Crystal & Case & Method & Remark & Median permeation barrier over 5 cells (highest point on the lowest-barrier path through the glass, relative to the free gas) [eV] & gas permeation activation barrier with zero-point vibrational energy (free gas to the highest point on the easiest path through the amorphous matrix, median for 5 cells) [eV] & Diffusion energy barrier ΔE$_{diff}$ (top of the easiest pathway through the glass, with the lowest-energy site as zero), median value for 5 cells [eV] & Diffusion barrier height ΔE‡ + ΔZPE (highest point of the easiest path through the glass minus the lowest site, median of 5 cells) [eV] \\
\hline
densified amorphous SiO2 & one NO molecule & r2SCAN+rVV10 & not checked against measurements; the glass is a bond-switching model; the search can miss sites where the gas takes an electron or reacts; in some cells a lower path may be missing & 1.48 & 1.54 & 1.68 & 1.69 \\